First-principles data

Crystal	Space group	System	Functional	Result	experimental value
KNa₂TaO₄	#13	-	r²SCAN	incompressibility 54 GPa	-
SnICl	#14	-	rev-vdW-DF2	cell volume per atom 31.8 Å3/atom	-
Zr2CuSb3	P-4m2	-	r2SCAN+rVV10, for the best-conducting or the mean polarisation	Epl of the lowest plasmon mode (best-conducting or average polarization) 16.94 eV	-
AgI	Pc	-	r2SCAN+D4	theoretical band-gap energy 1.39 eV	AgI (cubic): band gap 2.8 eV
NaTi₂CO₂	#164	-	r²SCAN	crystallographic density Dx 4.35 g/cm^3; energy above the convex hull of competing phases -34 meV atom⁻¹; cohesive energy Ec 6.15 eV per atom; D(EF) 0.21 per eV per atom	-
LiCu₂Sn	#194	-	PBEsol with the coupling to phonons	electronic specific heat coefficient γ 2.50 mJ/(mol K²)	-
GePS	#5	-	r2SCAN+rVV10	cell volume per atom 23.2 Å3/atom	-
PdTl₂	#225	-	r²SCAN	integrated solar absorptance A_sol of an optically flat surface 24 %; −Re(ε)/Im(ε) at a wavelength of 633 nm 1.58; reflectivity at 633 nm 80 %; daylight transmittance at a film thickness of 10 nm 33 %	-
CuAu-type NaBi	-	-	r2SCAN+rVV10	crystallographic density Dx 6.95 g/cm^3; cohesive energy Ec 2.23 eV per atom; D(EF) 0.324 per eV per atom	density 6.65 g/cm³ (X-ray)
NaCa₂AgSb₂	#31	-	r²SCAN	conduction-band effective mass 0.37 m_e	-
Tl3SbS3	R3m	-	r²SCAN	crystallographic density Dx 6.80 g/cm^3; energy above the convex hull of competing phases 56 meV atom⁻¹; cohesive energy Ec 2.89 eV per atom	-
Li₄Sr₃Ti₂N₆	#12	-	HSE06	theoretical band-gap energy 2.57 eV	-
LiAsP₂O₇	#4	start: r²SCAN	GW (G₀W₀@r2SCAN)	theoretical band-gap energy 7.90 eV	-
PbUO₂F₄	#164	-	HSE06	theoretical band-gap energy 1.80 eV	-
Mg2CdAs2	P-3m1	-	r2SCAN+rVV10	E_form -0.51 eV per atom	-
InAl₂N₃	#186	-	r2SCAN+rVV10	cell volume per atom 12.0 Å3/atom	-